TiWTe8 (space group P422), +2.4% biaxial strain in the (001) plane
functional: MACE-MPA-0 (machine-learned potential)
energy relative to the unstrained cell: 9.105 meV/atom
mean in-plane stress, positive in tension: 1.910 GPa

Zr6NiZn (space group Pm-3, No. 200), +1.6% [111] uniaxial strain
functional: PBE
density of states within about 0.2 eV of the Fermi level: 1.280 states/eV per atom
energy relative to the unstrained cell: 0.448 meV/atom
uniaxial stress, positive in tension: 0.550 GPa

Pb2TiSnO6 (space group Pmm2)
functional: LDA
remark: doubtful: it includes the strain energy of another functional's geometry
energy of formation: -2.15 eV per atom

Ba2AlSbO6 (space group P4/mmm, No. 123)
functional: PBE
remark: doubtful
elastic constant C44: 115.9 GPa
Poisson's ratio (Hill average): 0.209
longitudinal speed of sound in a polycrystal: 6.394 km/s
transverse speed of sound in a polycrystal: 3.877 km/s
elastic Debye temperature: 537.5 K